Calculated properties

gaseous GaCl(OH), name: chloro(hydroxo)gallium; ωB97M-V//ωB97X-D3(BJ); E(cation, optimized) − E(cation, neutral geometry): -1.13 eV; change in anion energy upon geometry optimization from the neutral structure: -0.70 eV
gaseous NHMe, name: methylaminyl radical; ωB97M-V//ωB97X-D3(BJ) (remark: spin-contaminated); cation relaxation energy (E_rearranged − E_neutral geometry): -4.62 eV
gaseous Zr(vinyl)(OMe)3, name: trimethoxo(vinyl)zirconium; ωB97M-V//ωB97X-D3(BJ); E(cation, optimized) − E(cation, neutral geometry): -1.02 eV
gaseous Nb(NtBu)Br, name: bromo(tert-butylimido)niobium; ωB97M-V//ωB97X-D3(BJ); E(cation, optimized) − E(cation, neutral geometry): -0.18 eV; change in anion energy upon geometry optimization from the neutral structure: -0.35 eV